Computed values

the aqueous cleavage of the Si-N bond of SiF3-NHSiH3 (a cluster model of silicon nitride) by NH2OH (by its O) (3 added explicit waters, c(etchant) = 1 mol/L, along the associative path) was studied in ωB97M-V/C-PCM//B3LYP-D4 (remark: this method missed its lab check; the change with temperature is unreliable; another path, with a much lower barrier, may be taken instead; ωB97M-V's Si-N barriers are far below those from measured etch rates), where its log10 of the Eyring rate per bond in s⁻¹ (80 °C, 1 mol/L of etchant) equals 5.5. CH3N(CH3)CHCH(CH3)O* on Ni/Si-terminated NiSi(111) was studied in rev-vdW-DF2, where its net Bader charge on the adsorbate equals -1.45 e, its work function change on adsorption (one adsorbate per 1.16 nm²) equals -1.13 eV and its highest harmonic wavenumber of the adsorbate equals 3042 cm-1. Within r2SCAN with HSE06 band edges, Sn on Ta's site in B-Ta2O5 (C2/c) (remark: a further charge may be stable; this method missed its lab check) is found to have a highest stable charge of 0.00 e and a lowest stable charge of -1 e. Within r2SCAN meta-GGA, a Zn atom (bonded to 4 O; to 5 O without the defect; 3.63 Å from the defect) at an O vacancy holding one H (charge +1; as H on metal; the missing O was bonded to 2 In and 1 Ga; nearest metals In at 2.0 Å, In at 2.2 Å, Ga at 2.9 Å, Ga at 3.1 Å and Zn at 3.2 Å) in amorphous InGaZnO4 of low density (5.53 g/cm³) (remark: not checked against measurements; a learned potential made the glass; without the cell's charged background, about 0.2 eV higher per unit of positive charge; with the core hole its sign may differ) is found to have an initial-state Zn 1s binding-energy shift (relative to its element's mean in the defect-free film) of 0.21 eV and an initial-state Zn 1s binding-energy shift (relative to the same atom without the defect) of 0.27 eV.